formula & system & method & remark & XPS chemical shift ΔE_b of the In 3d level relative to its mean in the defect-free film [eV] \\
\hline
a-InGaZnO4 obtained at a quenching rate of 3 K ps⁻¹ & In atom (with a share of the trapped electrons; neighbours O at 2.19, 2.31, 2.32 and 2.33 Å; nearest metal In at 2.95 Å; 4.58 Å from the defect) at interstitial H (charge -1; as a hydroxyl; nearest metals In at 2.5 Å, Zn at 2.6 Å, In at 2.6 Å, Ga at 2.8 Å and Zn at 2.8 Å) & r2SCAN ΔSCF & not checked against measurements; a learned potential made the glass; it may ionize in a larger cell; metals trap two of the electrons, and in HSE06 such forms are almost never as stable as charge +1; without the cell's charged background, about 0.2 eV higher per unit of positive charge & -0.28 \\